Computed values

## Bi2Fe2Al2O9 (Pbam, No. 55)
r2SCAN+U results
remark: without scattering by spins
lattice thermal conductivity along a at 300 K by the Boltzmann equation in r2SCAN+U: 4.92 W/(m K)
lattice thermal conductivity along b at 300 K by the Boltzmann equation in r2SCAN+U: 5.91 W/(m K)
lattice thermal conductivity along c at 300 K by the Boltzmann equation in r2SCAN+U: 6.77 W/(m K)
lattice thermal conductivity in its best direction at 300 K by the Boltzmann equation in r2SCAN+U: 6.77 W/(m K)
mean lattice thermal conductivity with one isotope of each element at 300 K by the Boltzmann equation in r2SCAN+U: 5.89 W/(m K)

## Mg4VO5 (C2/m, No. 12), temperature: 300
r2SCAN+U results
remark: without scattering by spins
lattice thermal conductivity along a at 300 K by the Boltzmann equation in r2SCAN+U: 27.57 W/(m K)
lattice thermal conductivity along c at 300 K by the Boltzmann equation in r2SCAN+U: 25.74 W/(m K)

## Na3NbO4 (Pmn21, No. 31)
r2SCAN+U results
lattice thermal conductivity along a at 300 K by the Boltzmann equation in r2SCAN+U: 6.23 W/(m K)
lattice thermal conductivity along b at 300 K by the Boltzmann equation in r2SCAN+U: 4.55 W/(m K)
lattice thermal conductivity along c at 300 K by the Boltzmann equation in r2SCAN+U: 6.66 W/(m K)
lattice thermal conductivity in its best direction at 300 K by the Boltzmann equation in r2SCAN+U: 6.66 W/(m K)
free path beyond which half of the heat is carried at 300 K by the Boltzmann equation in r2SCAN+U: 28.6 nm
mean lattice thermal conductivity with one isotope of each element at 300 K by the Boltzmann equation in r2SCAN+U: 5.82 W/(m K)

## PtVO3 (P-1, No. 2)
r2SCAN+U results
remark: without scattering by spins
lattice thermal conductivity along a at 300 K by the Boltzmann equation in r2SCAN+U: 9.83 W/(m K)
lattice thermal conductivity along b at 300 K by the Boltzmann equation in r2SCAN+U: 4.75 W/(m K)
lattice thermal conductivity along c at 300 K by the Boltzmann equation in r2SCAN+U: 7.78 W/(m K)
lattice thermal conductivity in its best direction at 300 K by the Boltzmann equation in r2SCAN+U: 11.46 W/(m K)
mean lattice thermal conductivity with one isotope of each element at 300 K by the Boltzmann equation in r2SCAN+U: 8.63 W/(m K)

## Ni3(AsO4)2 (Cmce)
r2SCAN+U results
remark: without scattering by spins
lattice thermal conductivity along a at 300 K by the Boltzmann equation in r2SCAN+U: 14.89 W/(m K)
lattice thermal conductivity along b at 300 K by the Boltzmann equation in r2SCAN+U: 12.99 W/(m K)
lattice thermal conductivity along c at 300 K by the Boltzmann equation in r2SCAN+U: 16.61 W/(m K)
lattice thermal conductivity in its best direction at 300 K by the Boltzmann equation in r2SCAN+U: 16.61 W/(m K)
mean lattice thermal conductivity with one isotope of each element at 300 K by the Boltzmann equation in r2SCAN+U: 14.97 W/(m K)

## La4Ni3O8 (I4/mmm)
r2SCAN+U results
remark: without scattering by spins
lattice thermal conductivity along a at 300 K by the Boltzmann equation in r2SCAN+U: 6.21 W/(m K)
lattice thermal conductivity along b at 300 K by the Boltzmann equation in r2SCAN+U: 6.21 W/(m K)
lattice thermal conductivity along c at 300 K by the Boltzmann equation in r2SCAN+U: 3.18 W/(m K)
lattice thermal conductivity in its best direction at 300 K by the Boltzmann equation in r2SCAN+U: 6.21 W/(m K)
mean lattice thermal conductivity with one isotope of each element at 300 K by the Boltzmann equation in r2SCAN+U: 5.22 W/(m K)

## Mg3VO4 (P2/c, No. 13)
r2SCAN+U results
remark: without scattering by spins
lattice thermal conductivity along a at 300 K by the Boltzmann equation in r2SCAN+U: 25.06 W/(m K)
lattice thermal conductivity along b at 300 K by the Boltzmann equation in r2SCAN+U: 19.62 W/(m K)
lattice thermal conductivity along c at 300 K by the Boltzmann equation in r2SCAN+U: 25.80 W/(m K)
lattice thermal conductivity in its best direction at 300 K by the Boltzmann equation in r2SCAN+U: 26.32 W/(m K)
mean lattice thermal conductivity with one isotope of each element at 300 K by the Boltzmann equation in r2SCAN+U: 24.25 W/(m K)